Simulation summary

At the r2SCAN on r2SCAN+rVV10 geometries level, a surface Ti atom (bonded to 5 N, and to Cl and Ti of the adsorbate; level with the adsorbate-free surface's top heavy atom) beside the adsorbed product of the step TiCl4 → TiCl3* + Cl* on bare TiN(100) (coverage 0.86 per nm²) (remark: not fully relaxed in its magnetic state; the product may have lower forms) shows an atoms-in-molecules (AIM) charge on Ti in the ground state of 1.75 e, a QTAIM charge of Ti in the presence of the core hole, including the hole's charge of 1.39 e, a ground-state local spin moment of Ti of 0.00 Bohr magnetons and a Ti atomic spin moment (core-hole state) of 0.25 Bohr magnetons.
According to r2SCAN on r2SCAN+rVV10 geometries, a surface Ti atom (bonded to 5 O, and to N of the adsorbate; 0.7 Å below the adsorbate-free surface's top heavy atom) beside intact adsorbed N2H4 on bare anatase TiO2(101) (coverage 0.86 per nm²) has an atoms-in-molecules (AIM) charge on Ti in the ground state of 2.29 e.